Computed values

formula & case & method & remark & adsorbate binding energy E$_b$ (more negative = stronger binding) [eV] \\
\hline
HBr adsorbed on dehydrated a-SiO$_2$ with strained, exposed Si sites and a free OH density of 1.4 nm⁻² & coverage 0.69 per nm², intact & r²SCAN+rVV10 & this method missed its lab check; one small patch, and a learned potential made the glass; the surface is metastable, as it has a lower form & -0.46 \\